Calculated properties

monoclinic LiRuO3 (P2_1/m)
functional: MACE-MPA-0 (machine-learned potential)
remark: doubtful: it relaxed to a cell whose proportions differ from the given one's by over 8%
lowest optical phonon frequency at Γ (imaginary shown as negative): 63.37 cm^-1

orthorhombic MoTi3C2Si2 (Pmm2)
functional: DFT-r2SCAN
cell volume per atom: 14 Å³ per atom

Mg2RuH6 (Fm-3m)
functional: RPA@r2SCAN
formation enthalpy: -0.3 eV atom⁻¹

monoclinic Ba2LaSbO6 (C2/m)
functional: MACE-MPA-0 (machine-learned potential)
lowest optical phonon frequency at Γ (imaginary shown as negative): 17.93 cm^-1

monoclinic K2TlInO4 (P2/m)
functional: DFT-r2SCAN
remark: doubtful
directionally averaged hole effective mass (harmonic mean): 1.385 mₑ

trigonal ordered In0.25Ga0.75P0.25Sb0.75 (P3m1)
functional: GAM
elastic constant C44: 22.31 GPa
νH: 0.235
HV (empirical estimate): 3.791 GPa
aggregate compressional wave velocity VP: 3.843 km/s
polycrystalline transverse sound velocity: 2.261 km/s
Debye temperature from elastic wave velocities: 238.9 K

tetragonal AgRu7 (P4/mmm)
functional: DFT-PBEsol
lowest optical phonon frequency at Γ (imaginary shown as negative): 73.46 cm^-1

monoclinic NbS2Cl2 (C2/m)
functional: r2SCAN+D3(BJ)
lowest optical phonon frequency at Γ (imaginary shown as negative): 94.12 cm^-1